First-principles data

With HSE06, we obtain for RbInW2O8 (P-3m1, trigonal) a computed band gap of 6.33 eV.

With r2SCAN, we obtain for Mg2Pt5Ge (Pbam) a mean Bader basin volume (Mg) of 4.9 Å³, a mean Bader basin volume (Pt) of 19.6 Å³ and a mean Bader basin volume (Ge) of 12.5 Å³.